Within DFT-r2SCAN, H in an interstitial position neighboring Ti substituting for Hf in monoclinic hafnium dioxide (P2$_1$/c, No. 14) (charge 0, C1 symmetry, local vibrational mode: the 2nd highest of 3, a bend or wag of H across its bond to O) is found to have a harmonic frequency of 950 cm^-1 and a harmonic wavenumber after ¹⁶O → ¹⁸O isotopic substitution of one oxygen atom 0.98 Å from the defect's hydrogen of 948 cm^-1.